DFT results

HISS gives one N atom replacing one O atom in a-InGaZnO$_4$ (first coordination shell of the O site before defect formation: Zn 1.97 Å, Ga 2.01 Å, In 2.11 Å, In 2.54 Å) (remark: a learned potential made the glass; not checked against measurements, and a related check on crystals missed; a single hole may be bound too weakly; one site in one model) a (+/0) level's depth below the conduction band minimum of 1.47 eV, a (0/-) level's depth below the conduction band minimum of 0.93 eV, a (+/0) level relative to the valence band maximum of 1.92 eV and a (0/-) level relative to the valence band maximum of 2.46 eV.